Q: What does HSE06@PBE give for rhombohedral Ca$_2$NF(11-20) surface (R-3m) (7.1-Å-thick slab)?
A: The calculated band gap is 1.8 eV.

Task: estimate the HSE06@PBE result for trigonal BeMgO$_2$ (P3m1).
Answer: calculated band gap 6.1 eV